{"compound": "HI adsorbed at the Ni-terminated (100) face of δ-Ni2Si, with axes b < a < c", "method": "rev-vdW-DF2", "shortest I–Ni bond length between adsorbate and surface [angstrom]": 2.53, "I–H bond length in the adsorbate [angstrom]": 1.65}